Computed values

4H-SiC(000$\bar{1}$)–H (one H per topmost C) after I substitution at 9.2 sites per nm², removal of one surface atom as CI4(g), surface unit cell of 0.98 nm²
functional: HSE06//r2SCAN+rVV10
remark: not checked against measurements; an upper bound; on the hexagonally stacked one of this polytype's two terraces; this coverage is unstable against its neighbours, or a lower structure was missed
minimum removal energy over the sites sampled, any ligands coming from the surface: -0.55 eV

initially bare Ag(111), after adsorbing 3.5 Br per nm², removal of one surface atom as AgBr(g), 0.86 nm² cell
functional: rev-vdW-DF2//r2SCAN+rVV10
remark: not checked against measurements; an upper bound
minimum removal energy over the sites sampled, any ligands coming from the surface: 3.23 eV

formerly bare c-TaN(100) after exchanging 5.2 N per nm² for Cl at 3 Cl per N, removal of one surface atom as TaCl5(g), surface unit cell of 0.77 nm²
functional: r2SCAN+rVV10
remark: not checked against measurements; a rebuilt layer, which a real surface needn't reach; an upper bound; r2SCAN+rVV10's magnetism here may be an artefact; the slab may be too thin; the starting surface has a lower form
minimum removal energy over the sites sampled, any ligands coming from the surface: 8.98 eV

β-Si$_3$N$_4$(10$\bar{1}$0) (4.5 NH$_2$ nm⁻², 4.5 NH nm⁻²) covered with 0.8 nm⁻² of adsorbed HF, removal of one surface atom as NH3(g), surface unit cell of 1.32 nm²
functional: HSE06//r2SCAN+rVV10
remark: not checked against measurements; an upper bound
minimum removal energy over the sites sampled, any ligands coming from the surface: 0.25 eV

bare In$_{0.5}$Ga$_{0.5}$As(110) following chlorine adsorption, 11.0 × 10¹⁴ cm⁻² Cl added, removal of one surface atom as InCl3(g), surface unit cell of 1.46 nm²
functional: r2SCAN+rVV10
remark: not checked against measurements; a rebuilt layer, which a real surface needn't reach; an upper bound; the alloy is an ordered stand-in
minimum removal energy over the sites sampled, any ligands coming from the surface: 1.34 eV

diamond(100)-(2×1), with one H on each dimer atom, after replacing 11.9 H per nm² by F, removal of one surface atom as CF(g), surface unit cell of 1.01 nm²
functional: RPBE//r2SCAN+rVV10
remark: not checked against measurements; an upper bound
minimum removal energy over the sites sampled, any ligands coming from the surface: 7.68 eV

AlN(0001) with 75% of the surface Al atoms terminated by NH$_2$ and 25% by NH$_3$, after adsorption of 4.0 HCl/nm², removal of one surface atom as AlCl3(g), surface unit cell of 1.00 nm²
functional: RPBE//r2SCAN+rVV10
remark: not checked against measurements; an upper bound; the polar slab has an unscreened field
minimum removal energy over the sites sampled, any ligands coming from the surface: 4.84 eV

hydroxylated α-Al2O3(1-102), with 4.1 terminal OH and 4.1 bridging OH per nm², after adsorbing 1.6 HCl per nm², removal of one surface atom as H2O(g), surface unit cell of 1.22 nm²
functional: RPBE//r2SCAN+rVV10
remark: not checked against measurements; an upper bound; the starting surface has a lower form
minimum removal energy over the sites sampled, any ligands coming from the surface: 1.23 eV

initially bare Si-Co-Si-trilayer-terminated CoSi$_2$(111) after adsorption of 24.6 O per nm², removal of one surface atom as CoO(g), surface unit cell of 1.10 nm²
functional: rev-vdW-DF2//r2SCAN+rVV10
remark: not checked against measurements; a rebuilt layer, which a real surface needn't reach; an upper bound; the slab may be too thin
minimum removal energy over the sites sampled, any ligands coming from the surface: 8.03 eV

GaN(10$\bar{1}$0), starting from the clean surface, with 4.1 N per nm² each exchanged for 3 Br, removal of one surface atom as GaBr3(g), surface unit cell of 0.99 nm²
functional: rev-vdW-DF2//r2SCAN+rVV10
remark: not checked against measurements; a rebuilt layer, which a real surface needn't reach; an upper bound
minimum removal energy over the sites sampled, any ligands coming from the surface: 0.89 eV

rearranged form of bare C54-TiSi2(001), after adsorbing 11.5 Br per nm², removal of one surface atom as TiBr4(g), 1.57 nm² cell
functional: RPBE//r2SCAN+rVV10
remark: not checked against measurements; a rebuilt layer, which a real surface needn't reach; an upper bound
minimum removal energy over the sites sampled, any ligands coming from the surface: -1.06 eV

mixed Br/F-terminated Si(100)-(2×1), made from the one-Br-per-dimer-atom surface by replacing 5.1 Br per nm² with F, removal of one surface atom as SiF4(g), surface unit cell of 1.18 nm²
functional: r2SCAN+rVV10
remark: not checked against measurements; an upper bound
minimum removal energy over the sites sampled, any ligands coming from the surface: 4.53 eV

(2×1) O/W(110) surface (1/2 ML O in 3-fold hollows) with an additional 10.6 adsorbed Cl per nm², removal of one surface atom as WO2Cl2(g), surface unit cell of 1.13 nm²
functional: r2SCAN+rVV10
remark: not checked against measurements; a rebuilt layer, which a real surface needn't reach; an upper bound
minimum removal energy over the sites sampled, any ligands coming from the surface: 2.07 eV

bare GaAs(110) following fluorine adsorption, 4.4 × 10¹⁴ cm⁻² F added, removal of one surface atom as GaF(g), surface unit cell of 1.35 nm²
functional: r2SCAN+rVV10
remark: not checked against measurements; a rebuilt layer, which a real surface needn't reach; an upper bound
minimum removal energy over the sites sampled, any ligands coming from the surface: 3.22 eV

initially bare Si0.5Ge0.5(100), with buckled dimers (p(2×2)), after adsorbing 4.9 Cl per nm², removal of one surface atom as SiCl(g), 1.23 nm² cell
functional: RPBE//r2SCAN+rVV10
remark: not checked against measurements; an upper bound; one random arrangement of the alloy
minimum removal energy over the sites sampled, any ligands coming from the surface: 3.69 eV

fluorinated anatase TiO$_2$(101) (5.2 nm⁻² terminal F, 5.2 nm⁻² bridging F) after O→F exchange of 3.4 O nm⁻², 2 F per O, removal of one surface atom as TiF4(g), surface unit cell of 1.16 nm²
functional: rev-vdW-DF2//r2SCAN+rVV10
remark: not checked against measurements; a rebuilt layer, which a real surface needn't reach; an upper bound
minimum removal energy over the sites sampled, any ligands coming from the surface: 1.35 eV